Calculated properties

* substitutional Mg on Cu sites at the (101)[010] symmetric tilt grain boundary of θ-phase CuAl₂, one segregated atom for every 0.92 nm² of boundary: RPBE (remark: not checked against measurements; a lower structure of the clean boundary exists) segregation energy from a substitutional site in bulk CuAl2 (negative if bound) (most stable site) -0.32 eV
* S substituting for Al at the coincidence interface of Al-terminated θ-CuAl2(001) with O-terminated α-quartz SiO2(0001), one solute atom per 1.08 nm², matched at 3:5 surface cells, rotated by 15°, SiO2 strained by 3.5% and -0.4%: DFT (r2SCAN) (remark: not checked against measurements; an idealized interface, with no sites tried inside the SiO2; the partner has distorted) segregation energy from a substitutional site in bulk CuAl2 (negative if bound) (most stable site) -1.94 eV